First-principles data

* CoSn [P6/mmm], slip by 1/3[2-1-10] on the (01-10) plane, cut between adjacent atomic planes with a spacing of 1.51 Å: r²SCAN modulus of the Burgers vector for this slip 5.239 Å